Simulation summary

At the LAK on r2SCAN geometries level, an O atom (bonded to 2 Ga and 1 Zn at 1.85 to 1.93 Å) in In-Ga-Zn oxide (amorphous, 1:3:2 metal atomic ratio) (undefected host, quenched structure no. 5) (remark: such values missed their lab check; a learned potential made the glass) shows a ¹⁷O C_Q of 5.49 MHz.
According to r²SCAN, an O atom (bonded to 2 In and 2 Zn; 3.76 Å from the defect) at interstitial H (charge -1; as a hydroxyl; nearest metals Ga at 2.4 Å, In at 2.7 Å, In at 2.9 Å, Zn at 2.9 Å and In at 3.1 Å) in In-Ga-Zn oxide (amorphous, 2:1:1 metal atomic ratio) (remark: such values missed their lab check; a learned potential made the glass; the structure isn't a minimum in HSE06; it may ionize in a larger cell; metals trap two of the electrons, and in HSE06 such forms are almost never as stable as charge +1; includes a lasting rearrangement of the glass) has a ¹⁷O C_Q of 1.87 MHz and an asymmetry parameter η of the electric field gradient tensor of 0.80.
According to LAK on r2SCAN geometries, an O atom (bonded to 1 In and 3 Zn; 3.06 Å from the defect) at interstitial H (charge -1; as H on metal; nearest metals In at 1.9 Å, In at 1.9 Å, Zn at 2.9 Å, Ga at 3.1 Å and Zn at 3.7 Å) in amorphous InGaZnO4 (cooled at 270 K/ps) (remark: such values missed their lab check; a learned potential made the glass; usually not the lowest form at this charge; the sign means little, as η is near 1) has a ¹⁷O C_Q of -3.10 MHz.
At the HSE06 on r2SCAN geometries level, an O atom (bonded to 3 Zn; 3.62 Å from the defect) at interstitial H (charge -1; as a hydroxyl; nearest metals Ga at 2.3 Å, Zn at 2.4 Å, Zn at 2.7 Å, Zn at 2.8 Å and In at 3.0 Å) in In-Ga-Zn oxide (amorphous, 1:3:6 metal atomic ratio) (remark: such values missed their lab check; a learned potential made the glass; metals trap two of the electrons, and in HSE06 such forms are almost never as stable as charge +1) shows a ¹⁷O C_Q of 4.25 MHz.
At the LAK on r2SCAN geometries level, an O atom (bonded to 2 In and 2 Zn; 2.99 Å from the defect) at interstitial H (charge -1; as a hydroxyl; nearest metals Zn at 2.0 Å, In at 2.4 Å, In at 2.7 Å, In at 2.7 Å and In at 3.0 Å) in amorphous indium-zinc oxide (1:1 In:Zn) (remark: such values missed their lab check; a learned potential made the glass; metals trap two of the electrons, and in HSE06 such forms are almost never as stable as charge +1) shows a ¹⁷O C_Q of -1.90 MHz.
According to HSE06 on r2SCAN geometries, an O atom (bonded to 1 In, 1 Ga and 1 Zn; 2.56 Å from the defect) at an O vacancy (charge +2; the missing O was bonded to 2 In and 1 Zn; nearest metals In at 2.1 Å, In at 2.4 Å, Zn at 2.7 Å, Ga at 3.1 Å and Zn at 3.4 Å) in In-Ga-Zn oxide (amorphous, 2:1:2 metal atomic ratio) (remark: such values missed their lab check; a learned potential made the glass; the sign means little, as η is near 1) has a ¹⁷O C_Q of -5.60 MHz.
According to LAK on r2SCAN geometries, an O atom (bonded to 4 In at 2.10 to 2.22 Å) in In2O3 (amorphous) (undefected host, quenched structure no. 3) (remark: such values missed their lab check; a learned potential made the glass) has a ¹⁷O C_Q of 1.86 MHz.
According to HSE06 on r2SCAN geometries, an O atom (bonded to 3 Ga at 1.81 to 1.94 Å) (the lower in coupling of 2 such) in Ga2O3 (amorphous) (undefected host, quenched structure no. 1) (remark: such values missed their lab check; a learned potential made the glass) has a ¹⁷O C_Q of 4.68 MHz.
According to r²SCAN, an O atom (bonded to 3 In and 1 Zn; 3.00 Å from the defect) at interstitial H (charge -1; as H on metal; nearest metals In at 1.9 Å, In at 2.0 Å, In at 2.8 Å, In at 3.1 Å and In at 3.4 Å) in In-Ga-Zn oxide (amorphous, 2:2:1 metal atomic ratio) (remark: such values missed their lab check; a learned potential made the glass; usually not the lowest form at this charge) has a ¹⁷O C_Q of -2.72 MHz and an asymmetry parameter η of the electric field gradient tensor of 0.51.
According to r²SCAN, an O atom (bonded to 2 Ga and 1 Zn; 3.29 Å from the defect) at an O vacancy (charge 0; the missing O was bonded to 2 In and 1 Ga; nearest metals In at 1.7 Å, In at 2.3 Å, Ga at 2.4 Å, Ga at 3.1 Å and Zn at 3.5 Å) in amorphous In-Ga-Zn oxide (In:Ga:Zn = 3:1:2) (remark: such values missed their lab check; a learned potential made the glass; it may ionize in a larger cell) has a ¹⁷O C_Q of 5.66 MHz and an asymmetry parameter η of the electric field gradient tensor of 0.26.
At the HSE06 on r2SCAN geometries level, an O atom (bonded to 3 In and 1 Zn; 2.84 Å from the defect) at an O vacancy holding two H (charge +2; as one H on metal and a hydroxyl; the missing O was bonded to 4 In; nearest metals In at 2.1 Å, In at 2.2 Å, In at 2.7 Å, In at 3.1 Å and In at 3.5 Å) in amorphous indium-zinc oxide (2:1 In:Zn) (remark: such values missed their lab check; a learned potential made the glass; the sign means little, as η is near 1) shows a ¹⁷O C_Q of 3.53 MHz.
According to LAK on r2SCAN geometries, an O atom (bonded to 2 Ga and 1 Zn; 2.68 Å from the defect) at interstitial H (charge -1; as H on metal; nearest metals Ga at 1.6 Å, Zn at 2.1 Å, Ga at 2.6 Å, Zn at 2.7 Å and Ga at 3.1 Å) in In-Ga-Zn oxide (amorphous, 1:1:2 metal atomic ratio) (remark: such values missed their lab check; a learned potential made the glass; usually not the lowest form at this charge) has a ¹⁷O C_Q of 4.68 MHz.
At the HSE06 on r2SCAN geometries level, an O atom (bonded to 2 In and 2 Zn; 3.75 Å from the defect) at interstitial H (charge -1; as a hydroxyl; nearest metals Ga at 2.4 Å, Zn at 2.5 Å, Ga at 2.8 Å, Ga at 2.9 Å and In at 3.0 Å) in amorphous In-Ga-Zn oxide (In:Ga:Zn = 4:2:3) (remark: such values missed their lab check; a learned potential made the glass; it may ionize in a larger cell; metals trap two of the electrons, and in HSE06 such forms are almost never as stable as charge +1; includes a lasting rearrangement of the glass) shows a ¹⁷O C_Q of 2.39 MHz.
According to r²SCAN, an O atom (bonded to 2 Ga and 1 Zn; 2.82 Å from the defect) at an O vacancy holding one H (charge +1; as H on metal; the missing O was bonded to 3 Ga; nearest metals Ga at 1.8 Å, Ga at 2.0 Å, Ga at 2.3 Å, Ga at 3.3 Å and Zn at 3.4 Å) in amorphous gallium-zinc oxide (2:1 Ga:Zn) (remark: such values missed their lab check; a learned potential made the glass) has a ¹⁷O C_Q of 5.91 MHz and an asymmetry parameter η of the electric field gradient tensor of 0.60.
At the r²SCAN level, an O atom (bonded to 2 In and 2 Zn; 3.61 Å from the defect) at interstitial H (charge +1; as a hydroxyl; nearest metals Zn at 2.6 Å, In at 2.8 Å, Zn at 2.8 Å, In at 2.9 Å and Ga at 3.0 Å) in In-Ga-Zn oxide (amorphous, 5:1:3 metal atomic ratio) (remark: such values missed their lab check; a learned potential made the glass; includes a lasting rearrangement of the glass) shows a ¹⁷O C_Q of -2.66 MHz and an asymmetry parameter η of the electric field gradient tensor of 0.82.
According to LAK on r2SCAN geometries, an O atom (bonded to 2 In and 2 Zn; 3.92 Å from the defect) at an O vacancy (charge +2; the missing O was bonded to 1 In and 2 Zn; nearest metals Zn at 2.2 Å, Zn at 2.3 Å, In at 2.4 Å, Zn at 3.1 Å and In at 3.1 Å) in amorphous In-Ga-Zn oxide (In:Ga:Zn = 2:1:3) (remark: such values missed their lab check; a learned potential made the glass; the sign means little, as η is near 1) has a ¹⁷O C_Q of -2.31 MHz.